hybrid DFT (HSE06) run on Ti3ZnN2 [P63/mmc], neutral N vacancy, 48-atom cell finished: DOS near E_F (about ±0.4 eV) = 0.403 states/eV per atom
r2SCAN+SOC run on Au₂BaY [P4/mmm], silver replacing gold (AgAu), substitution level 1/16 finished: DOS near E_F (about ±0.4 eV) = 0.700 states/eV per atom
hybrid DFT (HSE06) run on AsCaPt [P-6m2], neutral antisite platinum on the arsenic sublattice (PtAs) (site 2 of 2), supercell of 36 atoms (remark: doubtful) finished: DOS near E_F (about ±0.4 eV) = 0.350 states/eV per atom
DFT (LDA) run on Fe₂Ni₇Pt₅ [P4/mmm] finished: DOS near E_F (about ±0.4 eV) = 1.468 states/eV per atom, spin polarization near E_F = -35.25 %, maximum local spin moment = 2.709 Bohr magnetons
HSEsol run on Ge₂Ru₃Sc₃Si [P-62m] finished: DOS near E_F (about ±0.4 eV) = 0.174 states/eV per atom
hybrid DFT (HSE06) run on RuCo4Cu4 [I4/mmm] finished: DOS near E_F (about ±0.4 eV) = 0.315 states/eV per atom, spin polarization near E_F = -38.12 %, maximum local spin moment = 2.223 Bohr magnetons
DFT (r2SCAN) run on InPd₂Sr [R-3m], neutral palladium vacancy (VPd), supercell of 32 atoms finished: DOS near E_F (about ±0.4 eV) = 0.459 states/eV per atom
DFT (PBEsol) run on Ge₄Hf₂Ta₃ [P2₁/c] finished: DOS near E_F (about ±0.4 eV) = 0.366 states/eV per atom
DFT (r2SCAN) run on As₄BiPbPd₁₄ [Cmmm] finished: DOS near E_F (about ±0.4 eV) = 0.441 states/eV per atom
SG4 run on CoGe₃La [I4mm] finished: DOS near E_F (about ±0.4 eV) = 0.393 states/eV per atom
DFT (PBEsol) run on BiPd₅Se [P4/mmm] finished: DOS near E_F (about ±0.4 eV) = 0.613 states/eV per atom
DFT (LDA) run on HfFePd6 [P4/mmm] finished: DOS near E_F (about ±0.4 eV) = 0.724 states/eV per atom, spin polarization near E_F = -31.93 %, maximum local spin moment = 3.333 Bohr magnetons
DFT (PBEsol) run on YPt3P [Pm], neutral Pt vacancy (12-fold site), 30-atom cell finished: DOS near E_F (about ±0.4 eV) = 0.494 states/eV per atom
DFT (LDA) run on C₈Hf₇Ti [C2/m], neutral antisite titanium on the hafnium sublattice (TiHf) (site 1 of 4), supercell of 32 atoms finished: DOS near E_F (about ±0.4 eV) = 0.157 states/eV per atom
vdW-DF-cx run on Cr₃Ge [Pm-3n] finished: DOS near E_F (about ±0.4 eV) = 0.768 states/eV per atom
DFT (r2SCAN) run on CoGa₂HfIr₂Ti₂ [P-4m2] finished: DOS near E_F (about ±0.4 eV) = 0.679 states/eV per atom
BLYP run on CHf₄N₆Ti₃ [R3m], molybdenum replacing hafnium (MoHf) (site 4 of 4), Mo doping level: 25% finished: DOS near E_F (about ±0.4 eV) = 0.434 states/eV per atom
mBEEF run on AlB2-type B₂Sc, selenium replacing boron (SeB), substitution level 1/16 finished: DOS near E_F (about ±0.4 eV) = 0.248 states/eV per atom
hybrid DFT (HSE06) run on Pt5Sn [Cmmm], neutral Pt vacancy (site 1 of 3), 36-atom cell finished: DOS near E_F (about ±0.4 eV) = 0.560 states/eV per atom
hybrid DFT (HSE06) run on Cu₂Ga₃La [P6/mmm] finished: DOS near E_F (about ±0.4 eV) = 0.258 states/eV per atom
DFT (LDA) run on δ-GeMn₂O₄ (remark: not the ground state) finished: DOS near E_F (about ±0.4 eV) = 0.223 states/eV per atom, spin polarization near E_F = 48.87 %, maximum local spin moment = 4.351 Bohr magnetons
N12 run on Mn₅Ti₃V₄Zr₄ [I4mm] finished: DOS near E_F (about ±0.4 eV) = 1.311 states/eV per atom, maximum local spin moment = 0.001 Bohr magnetons
DFT (PBEsol) run on N₅Nb₂TiZr₂ [I4mm], carbon replacing nitrogen (CN) (next to 2 Nb and 4 Zr), substitution level 1/25 finished: DOS near E_F (about ±0.4 eV) = 0.411 states/eV per atom
DFT (PBEsol) run on Ge₇Ni₁₂Pd₂ [P-6], neutral germanium vacancy (VGe) (site 1 of 3), supercell of 42 atoms finished: DOS near E_F (about ±0.4 eV) = 0.646 states/eV per atom
MS0 run on GeLa₃Pt₃ [P-1], antimony replacing germanium (SbGe), substitution level 1/4 finished: DOS near E_F (about ±0.4 eV) = 0.678 states/eV per atom
DFT (PBEsol) run on In₃Ni [P4₂/mnm] finished: DOS near E_F (about ±0.4 eV) = 0.482 states/eV per atom
DFT (PBEsol) run on BaCaCu₂Si₂ [P-3m1], neutral calcium vacancy (VCa), supercell of 24 atoms (remark: doubtful: the average over energy may be far from the value at the Fermi level itself, and can even change the other way) finished: DOS near E_F (about ±0.4 eV) = 0.656 states/eV per atom
DFT (r2SCAN) run on AsNiZn [P4/nmm] finished: DOS near E_F (about ±0.4 eV) = 0.432 states/eV per atom
DFT (PBEsol) run on Al₃V₂ [P4₁32] finished: DOS near E_F (about ±0.4 eV) = 0.964 states/eV per atom, G_Hill = 59.27 GPa, E_VRH = 154.6 GPa, second-order elastic constant C11 = 204.2 GPa, second-order elastic constant C12 = 94.84 GPa, second-order elastic constant C44 = 62.55 GPa
HISS run on HfZr2Co3 [P-3m1] finished: DOS near E_F (about ±0.4 eV) = 0.303 states/eV per atom, spin polarization near E_F = 51.59 %
DFT (LDA) run on Ag₃Al₄InLa₂ [P-4m2], neutral antisite silver on the lanthanum sublattice (AgLa), supercell of 30 atoms finished: DOS near E_F (about ±0.4 eV) = 0.428 states/eV per atom
HISS run on S₅Se₃Sn₃Ti [P1], neutral sulfur vacancy (VS) (site 3 of 5), supercell of 24 atoms finished: DOS near E_F (about ±0.4 eV) = 0.085 states/eV per atom